First-principles data

At the r2SCAN+rVV10 level, the AlVS4 (100) surface (space group I222) shows a surface energy of 0.1 J m⁻². At the r2SCAN level, the Ba2Si3O6(TeO3)2 (100) surface (space group P2_13) shows a surface energy of 0.7 J m⁻².